Calculated properties

C5 Mo3 V1 W1 in Amm2 (uniaxial strain ∥ [001]: +2%) was studied in OFR2, where its near-Fermi-level density of states (DOS, window half-width ≈ 0.2 eV) equals 0.378 states/eV per atom.
Ca1 Mg1 Pd2 Si2 in P-3m1 (uniaxial strain ∥ [11-20]: -0.5%) was studied in DFT-r2SCAN, where its average strain perpendicular to the loading direction equals 0.140 %.
Within DFT-r2SCAN, ScCoGa5 in P4/mmm is found to have a volume of 15.7 A^3/atom.
Within DFT-PBEsol, Ba1 Ca2 Se8 Sr1 in P422 is found to have a reciprocal of the direction-averaged inverse hole effective mass of 0.390 mₑ.